{"formula": "Ag2MgZrO4", "sg": "#10", "xc": "DFT-r2SCAN", "net magnetic moment μ [Bohr magnetons per atom]": 0.00}
{"formula": "MnInSi", "sg": "P4/nmm", "xc": "DFT-r2SCAN", "net magnetic moment μ [Bohr magnetons per atom]": 0.00}
{"formula": "TbSn3Bi5", "sg": "#156", "xc": "r²SCAN+rVV10", "remark": "4f moments left out", "net magnetic moment μ [Bohr magnetons per atom]": 0.00}
{"formula": "vanadium monoselenide", "sg": "#166", "xc": "r²SCAN+rVV10", "net magnetic moment μ [Bohr magnetons per atom]": 0.00}
{"formula": "Ge4Se3S", "sg": "#31", "xc": "r²SCANh", "net magnetic moment μ [Bohr magnetons per atom]": 0.00}
{"formula": "NaBa2Cu2O5", "sg": "#71", "xc": "r²SCAN+U", "net magnetic moment μ [Bohr magnetons per atom]": 0.00}
{"formula": "Sc6TcO12", "sg": "#148", "xc": "DFT-r2SCAN", "remark": "the magnetic order is undecided", "net magnetic moment μ [Bohr magnetons per atom]": 0.00}
{"formula": "FeSi3", "sg": "#221", "xc": "DFT-r2SCAN", "net magnetic moment μ [Bohr magnetons per atom]": 0.00}
{"formula": "MgNiO2", "sg": "#166", "xc": "r²SCAN+U", "net magnetic moment μ [Bohr magnetons per atom]": 0.00}
{"formula": "Sr4TaP", "sg": "P-3m1", "xc": "DFT-r2SCAN", "remark": "the magnetic order is undecided", "net magnetic moment μ [Bohr magnetons per atom]": 0.01}
{"formula": "Ca3CSe", "sg": "#161", "xc": "DFT-r2SCAN", "net magnetic moment μ [Bohr magnetons per atom]": 0.00}
{"formula": "rutile (titania)", "xc": "r²SCAN+U", "net magnetic moment μ [Bohr magnetons per atom]": 0.00}